Q: What does r2SCAN+rVV10 give for the reaction O-H* + Mo(NtBu)2(NMe2)2 → O-Mo(NtBu)(NHtBu)(NMe2)2* (Mo(NtBu)2(NMe2)2 = bis(tert-butylimido)bis(dimethylamido)molybdenum) on amorphous SiO₂ with 4.1 OH per 100 Å² of surface (surface cell area 1.45 nm²) (remark: this method missed its lab check on barriers; a lower path may exist; one patch of a glass that a learned potential made; the adsorbed and transition states count from slightly different forms of the surface; the reference surface relaxed to a lower form; the slab has a lower form)?
A: The activation energy from the adsorbed state is 0.07 eV.

Task: estimate the RPBE//r2SCAN+rVV10 result for the reaction Si3H8(g) + H* → SiH3* + Si2H6(g) (exchange with a surface group; the two bonds swap partners) at a surface Ge atom on H-covered Ge(110) (1.36 nm² cell) (remark: not checked against measurements; a lower path may exist).
Answer: activation barrier relative to the adsorbed state 2.24 eV, apparent barrier referenced to separated reactants 2.48 eV, E_a,rev (from adsorbed products) 2.33 eV and max(E_j − E_i) over all states i and later states j of the reaction path, including the desorbed state 2.48 eV

Q: What does rev-vdW-DF2//r2SCAN+rVV10 give for the reaction N-H* + SiH3(NiPr2) → N-SiH2(NiPr2)* + H2 (first ligand exchange) on NH₂/NH-terminated β-Si₃N₄(0001) (6.0 and 6.0 nm⁻², respectively) (cell area 1.50 nm²) (remark: r2SCAN+rVV10 missed its lab check on barriers; a higher saddle may lie on the way)?
A: The energy barrier relative to the adsorbed reactants is 1.42 eV, the E(TS) − E(separated reactants) is 0.94 eV, the activation barrier for the reverse reaction, starting from the adsorbed products is 1.92 eV and the overall barrier E_b (biggest climb from any state to a downstream state, up to and including desorption) is 1.42 eV.

Q: What does r2SCAN+rVV10 give for the reaction N (adatom) + Sb (top layer) → N (top layer) + Sb (adatom) (an adatom's exchange into the top layer) on clean Si(001)-(2×1) with its surface layer replaced by Sb (2.36 nm² supercell) (remark: not checked against measurements)?
A: The forward barrier from an intermediate state is 0.59 eV and the reverse barrier is 2.50 eV.